r²SCAN predicts that the (10-14) surface plane of Sc4TeS2 (space group R-3m) has a WF of 2.9 eV.

vdW-DF3-opt2 predicts that the (01-13) surface of hexagonal Sb2Te (space group P-3m1) has a WF of 4.5 eV.

r²SCAN gives the (11-20) surface of SrAg5 (space group P6/mmm) a WF of 3.7 eV.

GGA-PBEsol gives the (110) surface of L12 Ni3Ge (space group Pm-3m) (no spin) a WF of 4.8 eV.

r²SCAN gives the (010) surface plane of AcTe2S (space group Cmcm) a WF of 5.0 eV.

r²SCAN gives the (107) surface of Zr2Au (space group I4/mmm) a WF of 3.8 eV.

r²SCAN gives the (0001) surface plane of Pd3Se4 (space group R-3m) a WF of 6.0 eV.

r²SCAN predicts that the (111) surface plane of MoTa (space group Cmmm) has a WF of 4.7 eV.

r²SCAN predicts that the (0001) surface of Co3GaGe2 (space group P6/mmm) has a WF of 4.8 eV.

r²SCAN gives the (221) surface plane of L12 Pd3Ti a WF of 4.5 eV.

r²SCAN gives the (10-11) surface of Ti3Nb2Ga3 (space group P63/mcm) a WF of 3.7 eV.

r²SCAN gives the (01-11) surface plane of Co2Fe (space group P-3m1) a WF of 4.9 eV.

r²SCAN predicts that the (110) surface plane of A15 PtNb3 (space group Pm-3n) has a WF of 4.0 eV.

r2SCAN+rVV10 predicts that the (100) surface plane of LiTeBr4 (space group Cccm) has a WF of 5.8 eV.

r²SCAN gives the (01-12) surface plane of Rh2Te3 (space group R-3c) a WF of 4.7 eV.

r²SCAN predicts that the (001) surface of Ta2Au (space group P42/mnm) has a WF of 4.3 eV.